Benchmark for SrFe4As12 skutterudite

Band gap. Calculations give 0.00 eV with r2SCAN. Experiment gives 0 eV (filled skutterudite, a metal, no gap).